First-principles data

According to r²SCAN, ZnHg₅S₃Se₃ (No. 156) (remark: doubtful) has a ΔE_f of -0.3 eV per atom.

According to r2SCAN+rVV10, EuGe2P2 (R-3m) (remark: doubtful: it includes the strain energy of another functional's geometry) has a ΔE_f of -0.5 eV per atom.

According to r²SCAN, In₃Au₄Mn (No. 139) (remark: doubtful: it includes the strain energy of another functional's geometry) has a ΔE_f of -0.2 eV per atom.

At the PET-OMAD-S (machine-learned potential) level, Al4P3Bi (I-42m) shows a ΔE_f of -0.3 eV per atom.

According to PBEsol, Mo₄Nb₂V (No. 160) has a ΔE_f of 0.3 eV per atom.

At the vdW-DF-C09 level, CsK3S2 (Ibam) (remark: doubtful: it includes the strain energy of another functional's geometry) shows a ΔE_f of -1.3 eV per atom.

At the PBEsol level, Al₃Ti₂In₂Sb₇ (No. 160) shows a ΔE_f of 0.0 eV per atom.

According to HSE06, Tl4F3Br (Pmmm) has a ΔE_f of -1.5 eV per atom.

According to r²SCAN, Al₅Ni₂PtCo₂ (No. 99) has a ΔE_f of -0.7 eV per atom.

According to HSE06, CdHgZn2S4 (I-42m) has a ΔE_f of -0.7 eV per atom.

According to PBEsol, TiZn2Al5 (C2/m) has a ΔE_f of -0.2 eV per atom.

According to PET-MAD-S 1.6 (machine-learned potential), AgTcF₆ (No. 148) has a ΔE_f of -2.0 eV per atom.